crystal  symmetry  system  method  remark  result
(101̄1)-oriented rhombohedral GeSb₂Te₄ surface  R3̄m, #166  slab thickness = 3.8 Å  DFT-r2SCAN  -  density of states N(E) averaged over approximately EF ± 0.2 eV 0.454 states/eV per atom
PtSn  -  (10-10) film, roughly 7 angstroms thick  DFT-r2SCAN  -  density of states N(E) averaged over approximately EF ± 0.2 eV 0.435 states/eV per atom
rhombohedral Al₄CuRu  R3̄m, #166  -  DFT-PBEsol  -  density of states N(E) averaged over approximately EF ± 0.2 eV 0.384 states/eV per atom
NbTa  -  (100) film, parent-cubic {100} orientation, thickness of about 10 Å, with replacement of the outermost niobium by hafnium  DFT-r2SCAN  doubtful  density of states N(E) averaged over approximately EF ± 0.2 eV 0.909 states/eV per atom
tetragonal GeSiW  P4/mmm, #123  -  WC  -  density of states N(E) averaged over approximately EF ± 0.2 eV 0.186 states/eV per atom
(101̄0)-oriented 4H-Ag surface  -  slab thickness = 10.2 Å  DFT-PBE  doubtful  density of states N(E) averaged over approximately EF ± 0.2 eV 0.324 states/eV per atom
B27-BTi  -  -  DFT-PBEsol  -  density of states N(E) averaged over approximately EF ± 0.2 eV 0.497 states/eV per atom
Fe3Si  Fm-3m  (110) surface, 7.8 Å film  DFT-PBEsol  doubtful  density of states N(E) averaged over approximately EF ± 0.2 eV 0.894 states/eV per atom; spin polarization ratio near the Fermi energy -26.94 %
HfTiGeSi3  C2  (100) surface, 8.7 Å film  DFT (LDA)  doubtful  density of states N(E) averaged over approximately EF ± 0.2 eV 0.494 states/eV per atom
(110)-oriented tetragonal AlGaIrRu surface  P4mm, #99  slab thickness = 8.5 Å  MS2  -  density of states N(E) averaged over approximately EF ± 0.2 eV 0.662 states/eV per atom
(110)-oriented tetragonal AlCoCuW surface  P4mm, #99  slab thickness = 5.9 Å  DFT-PBEsol  -  density of states N(E) averaged over approximately EF ± 0.2 eV 1.035 states/eV per atom; spin polarization ratio near the Fermi energy -22.79 %; highest spin moment of any atom 0.856 Bohr magnetons
(110)-oriented bcc Fe surface  -  slab thickness = 9.9 Å  DFT-PBE  -  density of states N(E) averaged over approximately EF ± 0.2 eV 1.126 states/eV per atom; spin polarization ratio near the Fermi energy 22.69 %; highest spin moment of any atom 2.406 Bohr magnetons
(001)-oriented rutile-type O₂W surface  -  slab thickness = 5.3 Å  DFT-PBE  -  density of states N(E) averaged over approximately EF ± 0.2 eV 0.186 states/eV per atom
2H-NbS₂  P6₃/mmc, #194  -  PBE+D3(BJ)  -  density of states N(E) averaged over approximately EF ± 0.2 eV 0.865 states/eV per atom
Zr3Ga2  P4/mbm  (100) surface, 3.6 Å film  DFT-PBEsol  -  density of states N(E) averaged over approximately EF ± 0.2 eV 1.578 states/eV per atom
(111)-oriented CaF2-type NiSi₂ surface  -  slab thickness = 12.4 Å  DFT (LDA)  -  density of states N(E) averaged over approximately EF ± 0.2 eV 0.314 states/eV per atom